Simulation summary

## O + Ne system (two neutral atoms in free space), lowest electronic state found, classical scattering, repulsive part of the potential, vs. center-of-mass energy
scalar-relativistic ωB97M-V results
remark: not checked against measurements
momentum-transfer cross section (at 100 eV): 1.49 Å²
momentum-transfer cross section (at 300 eV): 0.816 Å²
momentum-transfer cross section (at 1000 eV): 0.354 Å²
momentum-transfer cross section (at 3000 eV): 0.127 Å²

## Sr + W system (two neutral atoms in free space), lowest electronic state found, classical scattering, repulsive part of the potential, vs. center-of-mass energy
scalar-relativistic LDA results
remark: not checked against measurements
momentum-transfer cross section (at 100 eV): 4.97 Å²
momentum-transfer cross section (at 300 eV): 3.23 Å²
momentum-transfer cross section (at 1000 eV): 1.84 Å²
momentum-transfer cross section (at 3000 eV): 1.02 Å²

## an isolated pair of neutral Be and F atoms, lowest electronic state found, classical scattering by the repulsive part of the potential, by centre-of-mass energy
scalar-relativistic LDA results
remark: not checked against measurements
momentum-transfer cross section (at 100 eV): 1.13 Å²
momentum-transfer cross section (at 300 eV): 0.520 Å²
momentum-transfer cross section (at 1000 eV): 0.176 Å²
momentum-transfer cross section (at 3000 eV): 0.0558 Å²

## an isolated pair of neutral K and Ge atoms, lowest electronic state found, classical scattering by the repulsive part of the potential, by centre-of-mass energy
scalar-relativistic r2SCAN results
remark: not checked against measurements
momentum-transfer cross section (at 100 eV): 3.81 Å²
momentum-transfer cross section (at 300 eV): 2.18 Å²
momentum-transfer cross section (at 1000 eV): 1.08 Å²
momentum-transfer cross section (at 3000 eV): 0.530 Å²

## O + Y system (two neutral atoms in free space), lowest electronic state found, classical scattering, repulsive part of the potential, vs. center-of-mass energy
scalar-relativistic r2SCAN results
remark: not checked against measurements
momentum-transfer cross section (at 100 eV): 2.58 Å²
momentum-transfer cross section (at 300 eV): 1.60 Å²
momentum-transfer cross section (at 1000 eV): 0.779 Å²
momentum-transfer cross section (at 3000 eV): 0.346 Å²

## Pb + Bi system (two neutral atoms in free space), lowest electronic state found, classical scattering, repulsive part of the potential, vs. center-of-mass energy
scalar-relativistic ωB97M-V results
remark: not checked against measurements
momentum-transfer cross section (at 100 eV): 6.45 Å²
momentum-transfer cross section (at 300 eV): 4.33 Å²
momentum-transfer cross section (at 1000 eV): 2.59 Å²
momentum-transfer cross section (at 3000 eV): 1.48 Å²

## Sn + Ir system (two neutral atoms in free space), lowest electronic state found, classical scattering, repulsive part of the potential, vs. center-of-mass energy
scalar-relativistic Hartree-Fock results
remark: not checked against measurements
momentum-transfer cross section (at 100 eV): 5.73 Å²
momentum-transfer cross section (at 300 eV): 3.73 Å²
momentum-transfer cross section (at 1000 eV): 2.14 Å²
momentum-transfer cross section (at 3000 eV): 1.21 Å²

## Cd + Hf system (two neutral atoms in free space), lowest electronic state found, classical scattering, repulsive part of the potential, vs. center-of-mass energy
scalar-relativistic MP2 results
remark: not checked against measurements
momentum-transfer cross section (at 100 eV): 5.24 Å²
momentum-transfer cross section (at 300 eV): 3.38 Å²

## an isolated pair of neutral Ru and Bi atoms, lowest electronic state found, classical scattering by the repulsive part of the potential, by centre-of-mass energy
scalar-relativistic MP2 results
remark: not checked against measurements; less sure, as one determinant describes the pair poorly; far from CCSD(T), as second order isn't enough
momentum-transfer cross section (at 100 eV): 5.75 Å²
momentum-transfer cross section (at 300 eV): 3.77 Å²

## Cl + Rb system (two neutral atoms in free space), lowest electronic state found, classical scattering, repulsive part of the potential, vs. center-of-mass energy
scalar-relativistic Hartree-Fock results
remark: not checked against measurements
momentum-transfer cross section (at 100 eV): 4.34 Å²
momentum-transfer cross section (at 300 eV): 2.49 Å²
momentum-transfer cross section (at 1000 eV): 1.17 Å²
momentum-transfer cross section (at 3000 eV): 0.555 Å²

## an isolated pair of neutral K and Rb atoms, lowest electronic state found, classical scattering by the repulsive part of the potential, by centre-of-mass energy
scalar-relativistic ωB97M-V results
remark: not checked against measurements
momentum-transfer cross section (at 100 eV): 4.62 Å²
momentum-transfer cross section (at 300 eV): 2.59 Å²
momentum-transfer cross section (at 1000 eV): 1.22 Å²
momentum-transfer cross section (at 3000 eV): 0.585 Å²

## F + Ti system (two neutral atoms in free space), lowest electronic state found, classical scattering, repulsive part of the potential, vs. center-of-mass energy
scalar-relativistic ωB97M-V results
remark: not checked against measurements
momentum-transfer cross section (at 100 eV): 2.17 Å²
momentum-transfer cross section (at 300 eV): 1.26 Å²
momentum-transfer cross section (at 1000 eV): 0.615 Å²
momentum-transfer cross section (at 3000 eV): 0.255 Å²